Calculated properties

compound, case, theory, shortest nonbonded distance from adsorbate O to surface F [Å]
acetylacetone (enol) adsorbed on α-quartz SiO2(0001) with 9.7 F per nm², molecularly adsorbed at 0.70 per nm², r²SCAN+rVV10, 2.69